DFT results

hexagonal HgInPb₃Bi [#174], (10-10)-oriented surface / LDA / surface energy 0.47 J/m2